First-principles data

Within r2SCAN, a neutral In-on-Sb antisite defect (In_Sb) (site 1 of 2) in ordered InAs0.25Sb0.75 (P-1, No. 2) (simulation box of 32 atoms) is found to have a density of states within about 0.4 eV of the Fermi level of 0.475 states/eV per atom. AgCa2O6Te (P1, No. 1) was studied in HSE06, where its density of states within about 0.4 eV of the Fermi level equals 0.228 states/eV per atom. Within LDA, Ti5Pt3 (P63/mcm) is found to have a density of states within about 0.4 eV of the Fermi level of 1.219 states/eV per atom. Within LDA, a neutral Hf vacancy (next to 6 Te) in Hf2TaSe3Te3 (P3m1) (36-atom cell) is found to have a density of states within about 0.4 eV of the Fermi level of 0.475 states/eV per atom. W-site Mo (Mo_W) in cobalt tungsten silicide Co2WSi2 (I4/mmm, No. 139) (1 of 5 replaced) was studied in optB88-vdW, where its density of states within about 0.4 eV of the Fermi level equals 0.718 states/eV per atom. Within HSE06, ordered Ba0.75Sr0.25 (P-6m2, No. 187) is found to have a density of states within about 0.4 eV of the Fermi level of 1.475 states/eV per atom. Within SOGGA, Cl-site Te (Te_Cl) in Ag2ClF2 (Fddd, No. 70) (1 of 6 replaced) is found to have a density of states within about 0.4 eV of the Fermi level of 0.514 states/eV per atom. Within HSE06, Se-site As (As_Se) in cobalt selenide CoSe (P-3m1, No. 164) (1 of 18 replaced) is found to have a density of states within about 0.4 eV of the Fermi level of 0.647 states/eV per atom. Within r2SCAN+SOC, CaCuBi2 intermetallic (P4/nmm, No. 129) (remark: doubtful) is found to have a density of states within about 0.4 eV of the Fermi level of 0.409 states/eV per atom. the yttrium zirconium oxide YZr4O9 (P1, No. 1) was studied in SCAN (remark: doubtful: the average over energy may be far from the value at the Fermi level itself, and can even change the other way), where its density of states within about 0.4 eV of the Fermi level equals 0.294 states/eV per atom. Within PBEsol, CaRuGa2 intermetallic (R-3m, No. 166) is found to have a density of states within about 0.4 eV of the Fermi level of 0.498 states/eV per atom. S-site Cl (Cl_S) in zirconium sulfide Zr2S (P-3m1, No. 164) (1 of 9 replaced) was studied in r2SCAN+SOC, where its density of states within about 0.4 eV of the Fermi level equals 0.445 states/eV per atom. Within HSE06, a neutral C vacancy (V_C) in CCrNNb (P4/mmm, No. 123) (simulation box of 32 atoms) is found to have a density of states within about 0.4 eV of the Fermi level of 0.284 states/eV per atom, a net spin moment of the cell of 0.000 μB and a largest spin moment on one atom of 2.718 μB. Within r2SCAN, In-site Zn (Zn_In) (next to 3 S and 3 Se) in In4S2Se3 (C2/m, No. 12) (1 of 12 replaced) is found to have a density of states within about 0.4 eV of the Fermi level of 0.208 states/eV per atom. A neutral Ru vacancy (V_Ru) (site 3 of 4) in Ta2WRu9 intermetallic (P4/mmm, No. 123) (simulation box of 48 atoms) was studied in r2SCAN+SOC, where its density of states within about 0.4 eV of the Fermi level equals 1.008 states/eV per atom. the barium palladium germanide BaPd3Ge (Imma, No. 74) was studied in rev-vdW-DF2, where its density of states within about 0.4 eV of the Fermi level equals 0.416 states/eV per atom. Within LDA, a neutral Se vacancy (V_Se) (site 2 of 4) in tantalum platinum selenide TaPt3Se8 (P-3m1, No. 164) (simulation box of 36 atoms) is found to have a density of states within about 0.4 eV of the Fermi level of 0.342 states/eV per atom. the lanthanum iron carbide La3FeC3 (Cmcm, No. 63) was studied in HSE12s, where its density of states within about 0.4 eV of the Fermi level equals 0.323 states/eV per atom, its spin polarisation near the Fermi level equals 19.57 % and its largest spin moment on one atom equals 2.200 μB. Mg2InBi intermetallic (P4/mmm, No. 123) was studied in TM, where its density of states within about 0.4 eV of the Fermi level equals 0.404 states/eV per atom. Within r2SCAN, the iron thallium oxide FeTlO3 (R-3, No. 148) (remark: not the ground state) is found to have a density of states within about 0.4 eV of the Fermi level of 0.243 states/eV per atom, a spin polarisation near the Fermi level of -62.75 % and a largest spin moment on one atom of 2.374 μB. the hafnium niobium titanium carbide Hf3Nb3TiC7 (Cm, No. 8) was studied in MS0, where its density of states within about 0.4 eV of the Fermi level equals 0.242 states/eV per atom. Within r2SCAN, SSe3SnTi (Cm, No. 8) (remark: doubtful) is found to have a density of states within about 0.4 eV of the Fermi level of 0.254 states/eV per atom. Within BEEF-vdW, AgZn7Ga4 intermetallic (P-3m1, No. 164) is found to have a density of states within about 0.4 eV of the Fermi level of 0.273 states/eV per atom. A neutral Pt vacancy (V_Pt) in cobalt platinum telluride Co2PtTe4 (Fd-3m, No. 227) (simulation box of 28 atoms) was studied in PBEsol, where its density of states within about 0.4 eV of the Fermi level equals 0.459 states/eV per atom. Within HSE06, Cr substituting for V in A15 V3Si (Pm-3n) (8.33% Cr) (remark: doubtful: the cells may differ in a second way, such as a distortion that only some of them made, so their differences needn't come from the stated change) is found to have a density of states within about 0.4 eV of the Fermi level of 0.850 states/eV per atom. Ga-site Zn (Zn_Ga) (4-fold site) in Y2PdGa2 intermetallic (C2/m, No. 12) (doped with 8.33% zinc) was studied in PBEsol, where its density of states within about 0.4 eV of the Fermi level equals 0.751 states/eV per atom. the strontium gold gallium antimonide Sr2Au3Ga4Sb (C222, No. 21) was studied in LDA, where its density of states within about 0.4 eV of the Fermi level equals 0.373 states/eV per atom. Rh3Al (P4/mbm) was studied in SOGGA, where its density of states within about 0.4 eV of the Fermi level equals 0.883 states/eV per atom. Ta2W3Mo2 intermetallic (C2/m, No. 12) was studied in HSE06, where its density of states within about 0.4 eV of the Fermi level equals 0.371 states/eV per atom. Within PBEsol, Fe2Pt2PdNi3 intermetallic (P4mm, No. 99) is found to have a density of states within about 0.4 eV of the Fermi level of 0.971 states/eV per atom, a spin polarisation near the Fermi level of -56.47 % and a largest spin moment on one atom of 3.129 μB. Hf-site Zr (Zr_Hf) in Hf2WCr3 intermetallic (R-3m, No. 166) (doped with 25% zirconium) was studied in mBEEF, where its density of states within about 0.4 eV of the Fermi level equals 0.702 states/eV per atom. Bi substituting for Ge in TiMoSiGe (Pmm2) (1 in 8) was studied in HSE06, where its density of states within about 0.4 eV of the Fermi level equals 0.440 states/eV per atom.